[rMGGAC] CsNa2As [R-3m]: theoretical band gap = 1.01 eV
[SevenNet-l3i5 (machine-learned potential)] Ba2TiO3F2 [P4/nmm] (remark: without LO-TO splitting): highest phonon wavenumber at q = 0 (without LO–TO splitting) = 868 1/cm